{"compound": "Ti3C2Si MAX phase", "system": "Mo_Si, 1 out of 8", "method": "SCAN+rVV10", "remark": "doubtful: it includes the strain energy of another functional's geometry", "substitution energy [eV]": 2.48}
{"compound": "LaScCu4", "space_group": "P6/mmm", "system": "(10-10)-oriented surface, thickness t = 7.3 Å", "method": "r²SCAN", "mean distance to the nearest neighbour [Å]": 2.551, "distance between the film's outermost nuclei [Å]": 5.586, "shortest distance between two atoms [Å]": 2.333}